SCAN+rVV10 gives the (110) surface of Y8Ag2Ga [C2/m, no. 12] (9.8 Å slab) (remark: doubtful: it includes the strain energy of another functional's geometry) a surface energy of 1.34 J m⁻².
HSE06 predicts that a neutral vacancy on the aluminum sublattice (8-fold site) in Ru3CoAl4 [P4/mmm, no. 123] (32-atom supercell) has an average DOS within approximately ±0.4 eV of the Fermi level of 0.536 states/eV per atom.
HSE06 predicts that the (010) surface of BaCaCdAs2 [Cmc21] (8.8 Å film) has a calculated E_g of 1.07 eV.
rVV10 predicts that Hf3TiSe6Te2 [P2/m, no. 10] has an average DOS within approximately ±0.4 eV of the Fermi level of 0.346 states/eV per atom.
HISS gives Sr substituting for La in La2Pt3GaSi4 [C222] (1 in 6) an average DOS within approximately ±0.4 eV of the Fermi level of 0.262 states/eV per atom.
r2SCAN predicts that InAl4AsSbP3 [Cm] (remark: doubtful) has an effective mass of electrons of 0.35 m_e.
r2SCAN gives O substituting for F in NaSrGaF6 [P312] (5.56% O) a net spin magnetisation per cell of 1 μ_B and a maximum spin magnetic moment on a single atom of 0.838 μ_B.
PET-MAD-S 1.6+D3(BJ) (machine-learned potential) gives Nb2AsP [C2] a bulk modulus B of 168 GPa.
r2SCAN+D3(BJ) predicts that Zr2Sn3S3Se7 [Cm, no. 8] has an average spacing between neighboring layers of 6.165 angstrom.
LDA predicts that Rb2NaAs [P63/mmc] (remark: doubtful: the gap is so narrow that the bands may be crossed or inverted) has a calculated min. direct gap of 0.137 eV.
SCAN+rVV10 gives a neutral vacancy on the tellurium sublattice in VTe4 [Cccm, no. 66] (V-rich case, periodic cell with 30 atoms) (remark: doubtful: it includes the strain energy of another functional's geometry) an E_f of -0.70 eV.
HSE06 gives a (001)-oriented slab of La2Rh2Zn (thickness ≈ 12 Å, indices referred to the ordered cell, Cu substituted for the outermost Rh) an E_vac − E_F of 3.45 eV.
r2SCAN gives Mn substituting for Sn in Ca6Sn2O [Fm-3m] (1 in 8) a lattice parameter a of 9.862 angstrom, a doped-site bond distance d_avg, averaged over the 12 nearest neighbours of 3.517 angstrom and a volumetric strain based on volume per atom of 0.894 %.
HSEsol predicts that the (110) surface of TiVO4 [C2221, no. 20] (4.6 Å slab) has a maximum spin magnetic moment on a single atom of 0.801 μ_B.
HSE06 gives the (001) surface of Pt6Cu5As [Immm] (17.6 Å film) an average DOS within approximately ±0.2 eV of the Fermi level of 0.317 states/eV per atom.
HSE06 gives a neutral F vacancy (next to 2 Mn) in MgMn2P2O8F2 [P1] (30-atom cell) an avg. 1NN radial relaxation around the defect (+ outward, − inward) of 0.141 angstrom and a largest atomic shift in the host crystal of 0.242 angstrom.
PET-OMAD-S (machine-learned potential) gives RhPt8Pd2 [C2/m] an average volume per atom of 14.7 Å³ per atom.
PBEsol predicts that titanium substituting for zirconium in Mg3ZrCu4 [R-3m, no. 166] (1/4 substitution) has a ΔE_sub of 0.28 eV.
optB88-vdW gives a neutral gallium-on-indium antisite defect (site 1 of 5) in In5Ga3Te4Se4 [Cm, no. 8] (48-atom supercell) a calculated largest E_g near the Fermi energy of 0.298 eV and a calculated HOMO-LUMO gap of 0.298 eV.
r2SCAN gives S substituting for P (site 5 of 5) in In5GaP5As [Cm] (1 in 15) (remark: doubtful) a ΔE_sub of 0.03 eV.
PBEsol gives InAl3P2Sb2 [C2, no. 5] a heat of formation of -0.26 eV/atom.
HSE06+D3 gives ZrSn3S8 [P3m1, no. 156] a calculated largest E_g near the Fermi energy of 1.921 eV and a calculated HOMO-LUMO gap of 1.921 eV.
optB88-vdW gives YTiIr2Al [I-4m2, no. 119] an average DOS within approximately ±0.4 eV of the Fermi level of 0.745 states/eV per atom.
PBEsol gives CaCu2Ga3 [P6/mmm, no. 191] an average DOS within approximately ±0.4 eV of the Fermi level of 0.260 states/eV per atom.
rMS-RPBEl gives a neutral Ag-on-Au antisite (next to 8 Ag and 4 Au) in Au3Ag2 [I4/mmm] (25-atom cell) an average DOS within approximately ±0.4 eV of the Fermi level of 0.249 states/eV per atom.
LDA predicts that a (110) film of Cs2LiFeCl6 (about 14 Å thick) (remark: not the ground state) has a maximum spin magnetic moment on a single atom of 3.837 μ_B.
r2SCAN+rVV10 gives the (11-20) surface of CoPt [R3m, no. 160] (6.7 Å slab) (remark: doubtful: it includes the strain energy of another functional's geometry) a surface energy of 2.40 J m⁻².
MACE-MPA-0 (machine-learned potential) gives SrYO [C2/m] a lowest zone-center optical phonon frequency (negative if imaginary) of -34.57 cm-1.
PBEsol+DMFT gives As substituting for Ge in Cu2Sb-type MnAlGe [P4/nmm] (1 in 8) a maximum long-time d-shell magnetic moment in the paramagnetic phase of 1.702 μ_B and a largest instantaneous d-electron local moment of 2.440 μ_B.
r2SCAN predicts that chlorine substituting for selenium (3-fold site) in gallium(III) selenide (Ga2Se3) [I41md, no. 109] (1/24 substitution) has a lattice parameter a of 7.139 angstrom, a unit-cell edge length c of 11.07 angstrom, a doped-site bond distance d_avg, averaged over the 3 nearest neighbours of 2.560 angstrom and a volumetric strain based on volume per atom of 0.187 %.
HSE06 gives the (10-11) surface of CoNi [P-3m1, no. 164] (8.2 Å slab) a calculated E_g of 0.00 eV.
r2SCAN+SOC gives the (010) surface of ZrMoGe [Pnma, no. 62] (3.5 Å slab) an average DOS within approximately ±0.2 eV of the Fermi level of 0.539 states/eV per atom.